Task: estimate the r2SCAN meta-GGA result for an O atom (bonded to 1 In and 2 Zn; to 2 In and 2 Zn without the defect; 2.76 Å from the defect) at interstitial H (charge +1; as a hydroxyl; nearest metals Zn at 2.4 Å, In at 2.5 Å, Zn at 2.5 Å, In at 2.6 Å and Zn at 2.7 Å) in In-Ga-Zn oxide (amorphous, 1:1:4 metal atomic ratio) (remark: such values missed their lab check; a learned potential made the glass; includes a lasting rearrangement of the glass).
Answer: C_Q(¹⁷O) 2.55 MHz and η (EFG) 0.21

Task: estimate the r2SCAN meta-GGA result for an O atom (bonded to 1 In and 2 Ga; 3.01 Å from the defect) at interstitial H (charge -1; as a hydroxyl; nearest metals Ga at 2.4 Å, In at 2.7 Å, In at 2.8 Å, Ga at 2.8 Å and In at 3.0 Å) in amorphous In-Ga oxide (In:Ga = 2:1) (remark: such values missed their lab check; a learned potential made the glass; it may ionize in a larger cell; metals trap two of the electrons, and in HSE06 such forms are almost never as stable as charge +1).
Answer: C_Q(¹⁷O) 5.13 MHz and η (EFG) 0.48

Q: What does HSE06 on r2SCAN geometries give for an O atom (bonded to 1 In and 3 Zn; 2.77 Å from the defect) at an O vacancy holding two H (charge +2; as one H on metal and a hydroxyl; the missing O was bonded to 4 Zn; nearest metals Zn at 1.9 Å, Zn at 1.9 Å, Zn at 2.1 Å, Zn at 3.2 Å and Zn at 3.4 Å) in amorphous In-Zn oxide (In:Zn = 1:3) (remark: such values missed their lab check; a learned potential made the glass)?
A: The C_Q(¹⁷O) is -2.05 MHz.

Task: estimate the HSE06 on r2SCAN geometries result for an O atom (bonded to 1 In, 1 Ga and 1 Zn; 3.99 Å from the defect) at an O vacancy (charge +2; the missing O was bonded to 2 In and 1 Ga; nearest metals In at 1.7 Å, Ga at 2.1 Å, In at 2.5 Å, Ga at 2.8 Å and Zn at 3.0 Å) in In-Ga-Zn oxide (amorphous, 2:3:1 metal atomic ratio) (remark: such values missed their lab check; a learned potential made the glass; includes a lasting rearrangement of the glass).
Answer: C_Q(¹⁷O) -5.42 MHz